{"compound": "cubic CdSe(110)/orthorhombic GdAlO3(001) stack", "method": "r2SCAN+rVV10", "work of separation [J m-2]": 0.66, "smallest cross-interface atomic separation [Å]": 2.20, "interface dipole potential [eV]": 0.49}
{"compound": "a-Al0.7Zn0.3O1.35 deposited on 4H-SiC", "method": "r2SCAN with hybrid band edges", "remark": "a learned potential made the glass", "valence band discontinuity (barrier for holes from 4H-SiC into Al0.7Zn0.3O1.35) [eV]": 2.87}